crystal  symmetry  functional  result
Al₅V₂Zr  I4/mmm  DFT (r2SCAN)  avg. Bader vol. (Zr) 16.4 Å^3; avg. Bader vol. (V) 13.9 Å^3; avg. Bader vol. (Al) 16.3 Å^3
NiTaTi  Fddd  DFT (r2SCAN)  avg. Bader vol. (Ti) 11.1 Å^3; avg. Bader vol. (Ta) 18.6 Å^3; avg. Bader vol. (Ni) 15.5 Å^3
Ir₄NaP₁₂  Im3̄  DFT (r2SCAN)  avg. Bader vol. (Na) 8.5 Å^3; avg. Bader vol. (Ir) 17.4 Å^3; avg. Bader vol. (P) 15.5 Å^3
ZnCdLiF₆  P4₂nm  DFT (r2SCAN)  avg. Bader vol. (Li) 3.1 Å^3; avg. Bader vol. (Cd) 13.4 Å^3; avg. Bader vol. (Zn) 7.8 Å^3; avg. Bader vol. (F) 14.0 Å^3
Ni₅CrSb  P4/mmm  DFT (r2SCAN)  avg. Bader vol. (Cr) 9.7 Å^3; avg. Bader vol. (Ni) 12.1 Å^3; avg. Bader vol. (Sb) 20.2 Å^3
Cu2C5NH4SBr  Pc  DFT (r2SCAN)  avg. Bader vol. (N) 13.6 Å^3; avg. Bader vol. (H) 6.6 Å^3; avg. Bader vol. (Cu) 15.7 Å^3; avg. Bader vol. (C) 10.8 Å^3; avg. Bader vol. (S) 20.9 Å^3; avg. Bader vol. (Br) 33.7 Å^3
CdCuCl₄  C2/c  r²SCAN+U+rVV10  avg. Bader vol. (Cu) 11.0 Å^3; avg. Bader vol. (Cd) 15.7 Å^3; avg. Bader vol. (Cl) 27.4 Å^3
Na₂KAt₃  I4/mmm  r²SCAN+rVV10  avg. Bader vol. (K) 21.3 Å^3; avg. Bader vol. (Na) 11.3 Å^3; avg. Bader vol. (At) 64.5 Å^3